Compound & Symmetry & System & Theory & Remark & Result \\
\hline
diffusion of subsurface F toward the Co/Si-terminated CoSi2(110) surface & - & F coverage 9.9 nm⁻² (8 per cell), least strongly bound atom, lowest-energy site at depth 2.15–4.3 Å → lowest-energy subsurface site at depth ≤ 2.15 Å, others stay on the surface & r²SCAN+rVV10 on rescaled rev-vdW-DF2 geometries & not checked against measurements; the shallow and deep sites lie at nearly one depth; the layer reconstructs the surface, and other reconstructions may be lower; a host atom moved far off its site & overall barrier (without zero-point energy) 0.85 eV \\
AlN & - & S_N–S_N center, charge -1, spin 1/2, about Cs symmetry, nucleus: S with 4 Al at 2.21 to 2.25 Å, part of the defect, 2.25 Å from the atom with the most spin & r²SCAN on HSE06 geometries & the isotropic part lacks core polarization & isotropic ³³S hyperfine coupling a 0.19 MHz; axial ³³S hyperfine coupling b (A∥ = a + 2b) 0.02 MHz \\
isolated Mn adatom on Al(110) & - & - & transition-state theory on r²SCAN+rVV10 & this method missed its lab check on barriers; the adatom is metastable, as it's lower once it enters or rearranges the surface; the prefactor is assumed, and may be tenfold off & rate per path of exchange with a surface atom (25 °C) 200000 s⁻¹; rate per path of exchange with a surface atom (100 °C) 5.9e+06 s⁻¹; rate per path of exchange with a surface atom (250 °C) 2.8e+08 s⁻¹; rate per path of exchange with a surface atom (400 °C) 2.4e+09 s⁻¹ \\
the gas-phase silylation MoOF4 + SiH2Cl2 → MoO(SiHCl2)F3 + HF & - & - & CCSD(T)//ωB97X-D3(BJ) (ωB97X-V for some structures) & not checked against measurements; its basis overbinds saddles with such heavy atoms, so the barrier is probably too low & activation enthalpy at 298 K (from separated reactants, singlet path) 193.0 kJ/mol \\
clean Si0.5Ge0.5(100) with the p(2×2) buckled-dimer reconstruction & - & one impact of a neutral 15 eV Ar atom, incident at 90° to the surface plane, undeflected path 0.80 and 1.81 Å from Ge atoms at the top and 1.5 Å below it, respectively, target temperature 0 K, depth increasing inward from the highest host atom & r²SCAN molecular dynamics & one trajectory, not a mean & kinetic energy of the slab (at 1.3 fs) 0.00 eV; kinetic energy of the slab (at 8.9 fs) 0.00 eV; kinetic energy of the slab (at 16.7 fs) 0.01 eV; kinetic energy of the slab (at 24.8 fs) 0.15 eV; kinetic energy of the slab (at 34.8 fs) 2.96 eV; kinetic energy of the slab (at 37.2 fs) 4.49 eV \\
α-quartz SiO2 & P3221 & Zr on Si's site next to Zr on Si's site, charge -1, spin 1/2, about C1 symmetry, nucleus: O with 1 Si at 1.58 Å and 1 Zr at 1.97 Å, 3.69 Å from the atom with the most spin & r²SCAN on HSE06 geometries & a lower, rearranged state exists & quadrupole coupling eQVzz/h of ¹⁷O -2.71 MHz; net spin on the atom (in its Voronoi cell) 0.064 electrons \\
transition state of the gas-phase oxidative addition Ru(cod)(CO)2 + CH3CH2I → Ru(C2H5)(cod)I(CO)2 & - & singlet path; cod: 1,5-cyclooctadiene & ωB97X-D3(BJ) & - & C-I distance (breaking bond) 2.50 Å; C-I Mayer bond order (breaking bond) 0.61; Ru-C distance (forming bond) 2.78 Å; Ru-C Mayer bond order (forming bond) 0.30; Ru-I distance (forming bond) 2.77 Å; Ru-I Mayer bond order (forming bond) 0.57 \\
amorphous Ga-Zn oxide (Ga:Zn = 1:1) & - & O vacancy holding one H (charge 0; with one electron trapped on metals) & LAK on r²SCAN geometries & not checked against measurements; a learned potential made the glass; such forms are almost never the stable ones; some sites may ionize in a larger cell; some sites aren't minima in HSE06 & standard deviation of the whole ESR pattern from In, Ga and H hyperfine splittings (mean over 33 sites) 74.6 mT; standard deviation of the whole ESR pattern from In, Ga and H hyperfine splittings (lowest of 33 sites) 1.8 mT; standard deviation of the whole ESR pattern from In, Ga and H hyperfine splittings (highest of 33 sites) 181.2 mT; scatter (1σ) of the standard deviation of the whole ESR pattern from In, Ga and H hyperfine splittings (over 33 sites) 52.8 mT \\